Within r2SCAN+rVV10, Sr4SnAs4 [P-43n] is found to have a bulk modulus of 46 GPa.
GaZnAgS3 [Cm] was studied in HSE06, where its calculated band gap equals 1.88 eV.
Within r2SCAN+rVV10, the (001) surface of arsenopyrite (iron sulfarsenide) (ISPIN = 1) is found to have a surface energy of 1.48 J/m².
Within r2SCAN+rVV10, a (331)-oriented Au7V surface [Fm-3m] is found to have a surface energy of 1.40 J/m².